potassium metathioborate (KBS2) [I-42d, tetragonal] by HSEsol -> E_f -0.78 eV/atom
LiMnMo2O8 [P1] by r2SCAN+U -> calculated direct band gap 1.69 eV
Cs2LiScBr6 [P-3m1] by r2SCAN+rVV10 -> volumetric mass density 4.18 g cm⁻³, E_compound − E_competing phases -20 meV atom⁻¹, E_coh per atom 3.66 eV/atom
TaVC2 [P4/mmm, tetragonal] by r2SCAN meta-GGA -> maximum local magnetic moment 0.89 μ_B, magnetic polarization J 0.00 T, abs((N_↑ − N_↓)/(N_↑ + N_↓)) at E_F 0.0 %, energy of the lowest non-ferromagnetic order relative to the ferromagnetic state -70 meV per magnetic atom